With rev-vdW-DF2, we obtain for Ta(CH3)Cl2 adsorbed on N-terminated ε-TaN(10-11) a longest C-H bond length within the adsorbate of 1.16 Å and a longest Ta-Cl bond length within the adsorbate of 2.50 Å.